DFT results

r²SCAN run on an N vacancy with added 2 F near the interface of Al2O3 on Al0.25Ga0.75N(0001), 1.5 Å into the Al0.25Ga0.75N from interface 1, the Ga face, (0001), of Al0.25Ga0.75N against Al2O3 (remark: one site in one model; the defect moves or rebonds away from this site; a lower state of another sort isn't counted; includes a wider rearrangement of the stack; not checked against measurements) finished: E_bind (positive = bound) referenced to 2 F atoms in vacuum, EF = EV of Al₀.₂₅Ga₀.₇₅N = 6.83 eV